Calculated properties

Crystal & Symmetry & System & Theory & Remark & Result \\
\hline
hexagonal zirconium nitride (ZrN) & P63/mmc & +1% strain along [0001], no Poisson relaxation & r²SCAN & - & lowest zone-centre optic mode frequency (negative when imaginary) 124.4 cm^-1 \\
rock-salt cesium iodide & - & +3% biaxial strain in (001), no Poisson relaxation & LAK & - & lowest zone-centre optic mode frequency (negative when imaginary) 55.67 cm^-1 \\
L12 Rh3Ta & - & - & PET-OMat-S (machine-learned potential) & - & lowest zone-centre optic mode frequency (negative when imaginary) 124.3 cm^-1 \\
tetragonal hafnium oxide (HfO2) & P42/nmc & 9 GPa & PET-OMat-S+D3(BJ) (machine-learned potential) & - & lowest zone-centre optic mode frequency (negative when imaginary) 115.3 cm^-1 \\
trigonal RbCs5Br6 & P-3m1 & - & SevenNet-0 (machine-learned potential) & - & lowest zone-centre optic mode frequency (negative when imaginary) 17.71 cm^-1 \\
MgZn2S3 & P3m1 & - & LDA & - & lowest zone-centre optic mode frequency (negative when imaginary) 61.25 cm^-1 \\
zinc-blende Si0.5Ge0.5 & - & (001) biaxial strain, ε = -2.25% & GFN1-xTB (tight binding) & - & lowest zone-centre optic mode frequency (negative when imaginary) 344.7 cm^-1 \\
cubic rubidium cadmium bromide (RbCdBr3) & Pm-3m & - & LDA & - & lowest zone-centre optic mode frequency (negative when imaginary) 21.40 cm^-1 \\
akimotoite (magnesium metasilicate) & - & - & GGA-PBEsol & - & lowest zone-centre optic mode frequency (negative when imaginary) 282.5 cm^-1 \\
antiperovskite Sr3NSb & Pm-3m & - & r²SCAN & - & lowest zone-centre optic mode frequency (negative when imaginary) 78.38 cm^-1 \\
trigonal ordered Ga0.5Al0.5P & P3m1 & uniaxial strain ε = +1.5% along [0001] & LDA & - & lowest zone-centre optic mode frequency (negative when imaginary) 90.20 cm^-1; average ε∞ 9.487 \\
hexagonal LuH2Cl & P6/mmm & at the lattice parameters of YH2Cl & GGA-PBE & - & lowest zone-centre optic mode frequency (negative when imaginary) 60.44 cm^-1 \\
hcp copper & - & - & CHGNet 0.3.0 (machine-learned potential) & - & lowest zone-centre optic mode frequency (negative when imaginary) 100.8 cm^-1 \\
BaPbHf2O6 & Cm & - & GGA-PBEsol & doubtful: it relaxed to a cell whose proportions differ from the given one's by over 8% & lowest zone-centre optic mode frequency (negative when imaginary) -30.03 cm^-1 \\
hexagonal Nb5TaN6 & P-6 & - & MACE-MPA-0 (machine-learned potential) & - & lowest zone-centre optic mode frequency (negative when imaginary) 103.1 cm^-1 \\
L12 AuPd3 & - & - & r²SCAN & - & lowest zone-centre optic mode frequency (negative when imaginary) 120.3 cm^-1 \\